[HSE06 ΔSCF on r2SCAN geometries] amorphous InGaZnO4 (a-InGaZnO4), In atom (neighbours O at 2.12, 2.17, 2.17, 2.22, 2.26 and 2.27 Å; nearest metal Ga at 2.97 Å), defect-free, melt-quenched sample 8 (remark: not checked against measurements; a learned potential made the glass): core-level In 3d binding-energy shift (relative to its element's mean in the defect-free film) = 0.31 eV